Simulation summary

[PBE0-D3(BJ) on r²SCAN+rVV10 geometries] GeO2 with an amorphous structure, reaction Ge-O + HBr → Ge-Br + H-O of one molecule with one Ge-O bond, one bond selected for low ETS, r = 1.74 Å, CN(attacked Ge) = 4 O, CN(leaving O) = 2 Ge, θ(Ge–O–Ge) = 131° (remark: not checked against measurements; a learned potential made the glass): energy of the molecule beside the bond before it reacts (relative to the free gas and the empty glass) = -0.16 eV